Simulation summary

Formula  Symmetry  Method  Remark  E_form [eV atom⁻¹]
V2TaAsS6  No. 8  MACE-MPA-0 (machine-learned potential)  doubtful: it includes the strain energy of another functional's geometry  -0.69